Simulation summary

An inhibitor layer of butylamine (bound by BuNH2 + OH* → C4H10N* + H2O) on amorphous Al2O3 with 7.2 OH/nm² (1.11 nm² periodic slab model) was studied in r²SCAN+rVV10 (remark: this method missed its lab check on layers' densities and losses; one patch of a glass that a learned potential made; some protons have moved; the slab has a lower form), where its ΔE per molecule added, θ = 0 → 0.9 nm⁻² equals 0.06 eV, its ΔE per molecule added, θ = 0.9 → 1.8 nm⁻² equals -0.42 eV and its ΔE per molecule added, θ = 1.8 → 2.7 nm⁻² equals 0.29 eV.